Calculated properties

| Compound | Symmetry | System | Method | Cell volume per atom [Å3/atom] |
|---|---|---|---|---|
| Fe7Ir | P-6m2 | P = 4 GPa | PET-OMAD-S (machine-learned potential) | 10.3 |